Calculated properties

Compound & Space group & Case & measured & Functional & Remark & Result \\
\hline
TaN (tantalum(III) nitride) & - & (11-20)-oriented slab, thickness ~9 Å, V replacing the outermost Ta atoms & - & PBEsol & - & electron work function 4.14 eV \\
Rb2K2Al3GaH16 & C2/m, no. 12 & - & - & PBEsol & doubtful: the cell and its end members may not have kept one structure & enthalpy of mixing ΔH_mix from the Cmmm end members RbKAl2H8 and RbKGa2H8 1.946 meV/atom \\
bcc elemental iron & Im-3m, no. 229 & - & a = 2.94 Å (δ, bcc, phase stable above 1400 C), density 7.88 g/cm³ (α (bcc), 293 K) & PBEsol & - & lattice parameter a 2.794 Å; mass per unit volume 8.503 g/cc; mean nearest-neighbor separation 2.420 Å; minimum interatomic distance 2.420 Å \\
Pd2Si (dipalladium silicide) & P31m, no. 157 & neutral Si antisite on the Pd site (4-fold site), 27-atom simulation cell, Pd-rich chemical potentials & - & PET-OMAD-S (machine-learned potential) & - & defect formation enthalpy ΔH_f 4.63 eV \\
HfO2 & Pca21 & (100) surface, 10.4 Å film & - & HSE06@PBE & - & ionisation energy 8.41 eV \\
BiSbSTe2 & - & sheet & - & r2SCAN & - & CBM depth below vacuum 4.37 eV \\
NaMnH4(010) & Cmmm, no. 65 & d_slab = 13.5 Å & - & PBE & - & electron work function 4.56 eV \\
ordered TaW0.5Mo0.5(010) & Immm, no. 71 & d_slab = 4.6 Å & - & PBEsol & - & density of states within about 0.2 eV of the Fermi energy 1.244 states/eV per atom \\
ZnNiCr4Se8 & F-43m & - & - & RPBE & doubtful: it includes the strain energy of another functional's geometry & enthalpy of mixing ΔH_mix from the Fd-3m end members NiCr2Se4 and ZnCr2Se4 9.274 meV/atom \\
Nb2RuPt(110) & P4/mmm, no. 123 & d_slab = 8.1 Å & - & r2SCAN & - & electron work function 4.53 eV \\
TaMo2 & Fmmm, no. 69 & - & - & PBEsol & - & formation energy per atom -0.09 eV atom⁻¹ \\
SnS2 (stannic sulfide) & I-42d, no. 122 & (110) surface plane, d_slab = 8.7 Å & SnS2 (P-3m1): ionisation energy 6.54 eV & PBE0@PBE & - & ionisation energy 7.75 eV \\
FePt & - & (110) film, about 11 Å thick ({100} on the underlying cubic axes), with Si for the outermost Fe & - & PBEsol & - & total magnetic moment per atom 1.03 μ_B/atom \\
Ag2CuSn(010) & P21/m, no. 11 & d_slab = 4.6 Å & - & PBEsol+D3(BJ) & doubtful: it includes the strain energy of another functional's geometry & surface energy per unit area 1.45 J m-2 \\
diamond cubic elemental tin(110) & - & hydrogen-terminated film, 4.7 Å thick & - & r2SCAN & doubtful: it includes the strain energy of another functional's geometry & surface energy referenced to the bulk and molecular H2 0.468 J m-2 \\
ordered Sc0.5Al0.5N & P4/mmm, no. 123 & neutral Sc vacancy, 64-atom supercell & - & LDA & doubtful: the moment doesn't fit the electron count, so bands are partly filled on this k-mesh & theoretical widest gap in the density of states around E_F 0.932 eV; theoretical E_gap (HOMO-LUMO) 0.000 eV \\
ZrW2 & Fd-3m & Nb substituting for W, 1 in 16 & - & r2SCAN & - & lattice parameter a 7.648 Å; average bond length at the dopant site (6 nearest neighbors) 2.726 Å; relative change in mean atomic volume 0.498 % \\
Li2CoTiO4(010) & C2/m, no. 12 & d_slab = 5.9 Å & - & PBE & - & CBM depth below vacuum 4.42 eV \\
Ag3Pt & Pm-3m, no. 221 & - & - & PBE & - & bulk modulus 122 GPa \\
WPSb & Cmc21, no. 36 & - & - & PBEsol & - & mean atomic volume 18.0 Å^3/atom \\
CdZnSSe(11-20) & P3m1, no. 156 & d_slab = 4.0 Å & - & PET-OMat-S (machine-learned potential) & - & surface energy per unit area 0.24 J m-2 \\
ordered Ga0.8Al0.2N(100) & I-4, no. 82 & d_slab = 3.5 Å & - & HSE06@PBE & - & ionisation energy 5.63 eV \\
SbNbN2Cl2 & R3m & sheet, 1 layer & - & PBE+D3(BJ) & - & mean nearest-neighbor separation 2.314 Å; thickness between the outermost atoms 6.606 Å; lattice parameter a 3.555 Å \\
Zn2SiGeAs4 & I-4, no. 82 & - & - & PET-OMAD-S+D3(BJ) (machine-learned potential) & - & bulk modulus 74 GPa \\